| crystal | space group | system | theory | remark | result |
|---|---|---|---|---|---|
| Rb2GeSeTe | P2_1/m | - | vdW-DF-cx | doubtful: it includes the strain energy of another functional's geometry | formation energy from the elements -0.9 eV atom⁻¹ |
| ruthenium hafnium germanide Ru2HfGe2 | I4/mmm | - | HSE | - | lowest optical-branch frequency at the BZ center (negative for an imaginary mode) 77.28 cm^-1 |
| Ru-Co-Ni-Al compound RuCoNiAl3 | P4mm | +2% biaxial strain in the (001) plane | r²SCAN | - | E(ε) − E(0) 10.53 meV/atom; average in-plane stress (tensile positive) 6.755 GPa |
| La-Sc-Ag compound La2ScAg3 | P4/mmm | - | PET-OMat-S (machine-learned potential) | - | bulk modulus K 55 GPa |
| ordered MgMnSn0.5Si0.25Ge0.25 | Imm2 | - | GGA-PBEsol | - | Mg4Mn4Si3Ge–Mg4Mn4Sn3Ge mixing energy (I4mm endmembers as reference) 20.20 meV/atom; νH 0.280; speed of sound (longitudinal, polycrystalline) 5.056 km/s; polycrystalline transverse sound velocity 2.796 km/s; Debye temperature derived from elastic moduli 359.7 K |
| Mg2ScAl3O8 | R-3m | - | r²SCAN | - | computed bandgap energy 5.3 eV |
| WNbCSn | P-6m2 | - | r2SCAN+SOC | - | computed bandgap energy 0.0 eV |
| Hg6Se4TeS | Cm | - | r²SCAN | - | length of lattice vector a 22.79 angstrom; unit cell dimension b 4.389 angstrom; unit cell dimension c 7.596 angstrom; density 7.780 g cm⁻³; mean nearest-neighbour distance 2.644 angstrom; β (conventional cell) 109.4 degrees |